DFT results

Within r²SCAN, an O atom (bonded to 1 Ga and 2 Zn; 3.48 Å from the defect) at an O vacancy (charge +2; the missing O was bonded to 2 Ga and 1 Zn; nearest metals Ga at 2.0 Å, Ga at 2.1 Å, Zn at 2.1 Å, Ga at 2.2 Å and Ga at 3.2 Å) in gallium zinc oxide (amorphous, 1 Ga per 1 Zn) (remark: not checked against measurements; a learned potential made the glass; includes a lasting rearrangement of the glass; without the cell's charged background, about 0.2 eV higher per unit of positive charge; with the core hole its sign may differ) is found to have an O 1s binding energy shift in the initial-state approximation, relative to the O mean in the pristine film of -0.62 eV and an initial-state contribution to the O 1s binding energy shift, referenced to the same atom with no defect present of -0.13 eV.
Within r²SCAN, an O atom (bonded to 2 In and 2 Ga; to 1 In and 2 Ga without the defect; 3.93 Å from the defect) at interstitial H (charge -1; as a hydroxyl; nearest metals Ga at 2.4 Å, Ga at 2.5 Å, In at 2.6 Å, In at 2.9 Å and Ga at 3.3 Å) in amorphous In-Ga-Zn-O (In:Ga:Zn = 3:2:1) (remark: not checked against measurements; a learned potential made the glass; metals trap two of the electrons, and in HSE06 such forms are almost never as stable as charge +1; without the cell's charged background, about 0.2 eV higher per unit of positive charge; with the core hole its sign may differ) is found to have an O 1s binding energy shift in the initial-state approximation, relative to the O mean in the pristine film of 0.08 eV and an initial-state contribution to the O 1s binding energy shift, referenced to the same atom with no defect present of 0.01 eV.